With r2SCAN meta-GGA, we obtain for tetragonal Pd₉Pb in P4/mmm a mean atomic volume of 15.7 Å³/atom. With r2SCAN meta-GGA, we obtain for orthorhombic ReRuOsIr in Amm2 a mean atomic volume of 14.0 Å³/atom.